Calculated properties

r²SCAN+D4 predicts that CuAlTe2 [P-42m] has an E_form of -0.34 eV/atom.